DFT results

the reaction CH3CHCH* → CH3CCH* + H* on Ru(0001) | rev-vdW-DF2 | C-H bond length in the transition state (breaking bond) 1.53 angstrom | transition-state imaginary-mode wavenumber with immobile slab atoms, sign dropped 750 cm^-1 | net Bader charge of the adsorbate at the transition state -0.46 e | zero-point energy correction to the forward activation energy -0.11 eV
reaction Ni(dmap)2* → Ni(CH3N(CH3)CHCH(CH3)O)(dmap)* + H* on Ni/Si-terminated NiSi(111) precovered with 2.6 Si per nm², 1.54 nm² cell, dmap: 1-dimethylamino-2-propoxide | rev-vdW-DF2 | C-H bond length in the transition state (breaking bond) 1.83 angstrom | transition-state imaginary-mode wavenumber with immobile slab atoms, sign dropped 402 cm^-1 | net Bader charge of the adsorbate at the transition state -0.51 e | zero-point energy correction to the forward activation energy -0.23 eV
CH₂CHC(O)CHCHCCH* dissociation to CHCHC(O)CHCHCCH* + H* at the (110) surface of molybdenum | rev-vdW-DF2 | C-H bond length in the transition state (breaking bond) 1.50 angstrom | transition-state imaginary-mode wavenumber with immobile slab atoms, sign dropped 1048 cm^-1 | net Bader charge of the adsorbate at the transition state -2.66 e | zero-point energy correction to the forward activation energy -0.12 eV
CH₂CHCHCH₂* + O* -> CH₂CHCCH₂* + OH* on Rh (211) | rev-vdW-DF2 | C-H bond length in the transition state (breaking bond) 1.39 angstrom | TS H···O distance (bond formation) 1.21 angstrom | transition-state imaginary-mode wavenumber with immobile slab atoms, sign dropped 1347 cm^-1 | net Bader charge of the adsorbate at the transition state -0.86 e | zero-point energy correction to the forward activation energy -0.18 eV
reaction Mo(N(CH3)2)4* → Mo(CH3NCH2)(N(CH3)2)3* + H* on Si-terminated tetragonal MoSi2(112) precovered with 15.7 Si per nm², A = 1.65 nm² | rev-vdW-DF2 (remark: the barrier may be too high, as the path starts above the reactants' lowest state; the layer rearranges into a lower form than its reference; the search may have missed a lower arrangement of the layer; the layer is metastable) | C-H bond length in the transition state (breaking bond) 1.72 angstrom | transition-state imaginary-mode wavenumber with immobile slab atoms, sign dropped 455 cm^-1 | net Bader charge of the adsorbate at the transition state -1.13 e | zero-point energy correction to the forward activation energy -0.16 eV
the reaction acac* → CH3C(O)CHC(CH2)O* + H* on Co/Si-terminated CoSi(100), acac: acetylacetonate | rev-vdW-DF2 | C-H bond length in the transition state (breaking bond) 1.59 angstrom | transition-state imaginary-mode wavenumber with immobile slab atoms, sign dropped 868 cm^-1 | net Bader charge of the adsorbate at the transition state -1.61 e | zero-point energy correction to the forward activation energy -0.11 eV
Cp(ads) → cyclo[CCHCHCHCH](ads) + H(ads) on the Ir(211) surface | rev-vdW-DF2 | C-H bond length in the transition state (breaking bond) 1.48 angstrom | transition-state imaginary-mode wavenumber with immobile slab atoms, sign dropped 790 cm^-1 | net Bader charge of the adsorbate at the transition state -0.20 e | zero-point energy correction to the forward activation energy -0.18 eV
CH₂CH* + O* -> CH₂C* + OH* on Co (0001) | rev-vdW-DF2 | C-H bond length in the transition state (breaking bond) 1.41 angstrom | TS H···O distance (bond formation) 1.31 angstrom | transition-state imaginary-mode wavenumber with immobile slab atoms, sign dropped 1496 cm^-1 | net Bader charge of the adsorbate at the transition state -1.21 e | zero-point energy correction to the forward activation energy -0.12 eV
CHCHCHC* + O* -> CCHCHC* + OH* on Ni (111) | rev-vdW-DF2 | C-H bond length in the transition state (breaking bond) 1.45 angstrom | TS H···O distance (bond formation) 1.29 angstrom | transition-state imaginary-mode wavenumber with immobile slab atoms, sign dropped 1653 cm^-1 | net Bader charge of the adsorbate at the transition state -1.43 e | zero-point energy correction to the forward activation energy -0.16 eV
dissociation of adsorbed CH₂N into HCN* and H* on Si-terminated C54 TiSi₂(111) | rev-vdW-DF2 | C-H bond length in the transition state (breaking bond) 1.68 angstrom | transition-state imaginary-mode wavenumber with immobile slab atoms, sign dropped 892 cm^-1 | net Bader charge of the adsorbate at the transition state -2.15 e | zero-point energy correction to the forward activation energy -0.15 eV
the reaction CH3C(N)NC(CH2)CHO* + O* → CH3C(N)NC(CH2)CO* + OH* on Cu(111) | rev-vdW-DF2 | C-H bond length in the transition state (breaking bond) 1.36 angstrom | TS H···O distance (bond formation) 1.30 angstrom | transition-state imaginary-mode wavenumber with immobile slab atoms, sign dropped 1410 cm^-1 | net Bader charge of the adsorbate at the transition state -1.92 e | zero-point energy correction to the forward activation energy -0.14 eV
C₂H₂_ads → CHC_ads + H_ads on aluminum-terminated Al₃Ta(110) | rev-vdW-DF2 | C-H bond length in the transition state (breaking bond) 1.62 angstrom | transition-state imaginary-mode wavenumber with immobile slab atoms, sign dropped 732 cm^-1 | net Bader charge of the adsorbate at the transition state -2.35 e | zero-point energy correction to the forward activation energy -0.18 eV